Simulation summary

We ran DFT (PBEsol) on a hydrogen substitutional on nitrogen (H_N) in Ti2ZnN MAX phase (1 in 8) and found that its substitution energy E_sub is 4.1 eV.
We ran DFT (PBEsol) on a tellurium substitutional on iodine (Te_I) in Ba2AgO6I (R-3) (1 in 4) and found that its substitution energy E_sub is -1.7 eV.
When an arsenic substitutional on nitrogen (As_N) (next to 1 Hf, 4 Nb and 1 Ti) in HfTi2NbN4 (P4mm) (1 in 16) is calculated with PET-OMAD-S (machine-learned potential), the substitution energy E_sub is 4.4 eV.
We ran BEEF-vdW on a gallium substitutional on aluminum (Ga_Al) in Pt7Al (Fm-3m) (1 in 4) and found that its substitution energy E_sub is 0.8 eV.
When Cu substituting for Zn (site 2 of 3) in Zn2SiO4-V (Imma) (1 in 8) is calculated with HSE06 hybrid DFT, the substitution energy E_sub is 1.8 eV.
When a mercury substitutional on aluminum (Hg_Al) (next to 3 Ir, 2 Ni and 3 Rh) in IrRhNiAl3 (P3m1) (1 in 18) is calculated with mBEEF (remark: doubtful: it includes the strain energy of another functional's geometry), the substitution energy E_sub is 3.5 eV.
When a selenium substitutional on phosphorus (Se_P) in La8SbP3Te4 (R-3m) (1 in 6) is calculated with DFT (PBEsol), the substitution energy E_sub is -0.8 eV.
We ran DFT (PBEsol) on In substituting for Ir in Y2Ir2O7 (Fd-3m) (1 in 8) and found that its substitution energy E_sub is -1.5 eV.
When an indium substitutional on tin (In_Sn) in ordered SnSi1.5Ge1.5C (C2) (1 in 6) is calculated with HSE06 hybrid DFT (remark: doubtful: it includes the strain energy of another functional's geometry), the substitution energy E_sub is 0.5 eV.
We ran HSE06 hybrid DFT on a chlorine substitutional on sulfur (Cl_S) in AgCuHgGeS4 (I-4) (1 in 16) (remark: doubtful: it includes the strain energy of another functional's geometry) and found that its substitution energy E_sub is 0.7 eV.
We ran r2SCAN meta-GGA on Ba substituting for Rb in RbBS3 (P21/c) (1 in 8) and found that its substitution energy E_sub is -0.9 eV.
When Br substituting for S (site 1 of 5) in 15R-ZnS (R3m) (1 in 15) is calculated with HSE06 hybrid DFT (remark: doubtful: it includes the strain energy of another functional's geometry), the substitution energy E_sub is 2.5 eV.
When a hafnium substitutional on zirconium (Hf_Zr) in Zr2PtSi2 (C2/m) (1 in 14) is calculated with r2SCAN meta-GGA, the substitution energy E_sub is 0.3 eV.
We ran PET-OMAD-S (machine-learned potential) on an antimony substitutional on copper (Sb_Cu) (site 2 of 2) in Cu3AsSe4 (I-42m) (1 in 12) and found that its substitution energy E_sub is 0.9 eV.
When a zinc substitutional on silver (Zn_Ag) (13-fold site) in Ag2Sn (P-62m) (1 in 18) is calculated with r2SCAN meta-GGA, the substitution energy E_sub is 0.4 eV.
When an indium substitutional on scandium (In_Sc) in ScZrTe (P4/nmm) (1 in 8) is calculated with r2SCAN+SOC (remark: doubtful: it includes the strain energy of another functional's geometry), the substitution energy E_sub is 2.6 eV.